Calculated properties

CdVO3 (space group Pnma, orthorhombic) by r2SCAN+U → m(V) 0.73 Bohr magnetons
Fe5Ni6Zn (space group Immm) by r²SCAN → m(Zn) -0.05 Bohr magnetons